DFT results

## orthorhombic Ca4CuZn3 (space group #25)
r2SCAN results
real permittivity ε′ at 633 nm: -11
imaginary part of the dielectric constant at a wavelength of 633 nm: 7.3

## orthorhombic Ca2CuN (space group #63)
r2SCAN results
real permittivity ε′ at 633 nm: 1.3
imaginary part of the dielectric constant at a wavelength of 633 nm: 10